Computed values

In the lab, KFeMo2O8 (P-3c1) shows a density of 3.48 g/cm³ (X-ray density). According to r2SCAN+U, KFeMo2O8 (P-3m1) has a mass density of 3.48 g/cm³ and an energy relative to the most stable decomposition products of -11 meV atom⁻¹.
At the r2SCAN+U level, RbV3(SO4)2(OH)6 jarosite shows a mass density of 3.21 g/cm³ and an energy relative to the most stable decomposition products of -26 meV atom⁻¹.
At the DFT (r2SCAN) level, BaCaSn (I4/mmm) shows a mass density of 4.17 g/cm³, a cohesive energy of the solid of 3.15 eV per atom and a DOS at EF of 0.044 per eV per atom.
According to r2SCAN+rVV10, NaTl2O2F3 (R-3m) has a mass density of 6.74 g/cm³, an energy relative to the most stable decomposition products of 156 meV atom⁻¹ and a cohesive energy of the solid of 3.46 eV per atom.
At the DFT-PBE level, RbSbB2O6 (Cc) shows a mass density of 4.02 g/cm³ and a cohesive energy of the solid of 5.48 eV per atom.
Measurements on PtI3 (C2/c) find a density of 7.414 g/cm³. At the r2SCAN+rVV10 level, PtI3 (C2/c) shows a mass density of 7.21 g/cm³, an energy relative to the most stable decomposition products of -4 meV atom⁻¹ and a cohesive energy of the solid of 2.80 eV per atom.
At the r2SCAN+rVV10 level, Rb2CrBr2Cl2 (Cmce) shows a mass density of 3.59 g/cm³, an energy relative to the most stable decomposition products of -17 meV atom⁻¹ and a cohesive energy of the solid of 3.38 eV per atom.
According to r2SCAN+rVV10, LiPd4P2 (Cmmm) has a mass density of 7.78 g/cm³, a cohesive energy of the solid of 4.35 eV per atom and a DOS at EF of 0.326 per eV per atom.
According to DFT (r2SCAN), ordered CsGe0.5Si0.5 (P-42m) has a mass density of 2.92 g/cm³, an energy relative to the most stable decomposition products of 228 meV atom⁻¹ and a cohesive energy of the solid of 2.49 eV per atom.
According to DFT (r2SCAN), VBO4 (I41/amd) (no spin) has a mass density of 4.40 g/cm³ and a cohesive energy of the solid of 6.05 eV per atom.
At the DFT-PBE level, NaZnSb (P4/nmm) shows a mass density of 4.65 g/cm³, a cohesive energy of the solid of 1.94 eV per atom and a DOS at EF of 0.13 per eV per atom.
According to DFT (r2SCAN), ThNiSi (P63/mmc) (without spin polarization) has a mass density of 9.08 g/cm³, a cohesive energy of the solid of 5.90 eV per atom and a DOS at EF of 0.814 per eV per atom.
In the lab, CaF2 (Fm-3m) shows a cohesive energy of 1548 kJ/mol, or 5.348 eV per atom (enthalpy of atomization). In the lab, CaF2 (fluorite, Fm-3m) shows a density of 3.2 g/cm³ (specific gravity). At the DFT-PBE level, calcium difluoride (CaF2) (P63/mmc) shows a mass density of 3.34 g/cm³ and a cohesive energy of the solid of 5.12 eV per atom.
At the r2SCAN+rVV10 level, TaNbS (P4/nmm) shows a mass density of 10.03 g/cm³, an energy relative to the most stable decomposition products of -6 meV atom⁻¹, a cohesive energy of the solid of 6.85 eV per atom and a DOS at EF of 0.59 per eV per atom.
At the r2SCAN+U level, Ac2NiMnO6 (C2/m) shows a mass density of 9.07 g/cm³ and an energy relative to the most stable decomposition products of -48 meV atom⁻¹.
At the DFT-PBE level, Ti2Nb7V (P4mm) shows a mass density of 7.57 g/cm³, a cohesive energy of the solid of 6.45 eV per atom and a DOS at EF of 1.68 per eV per atom.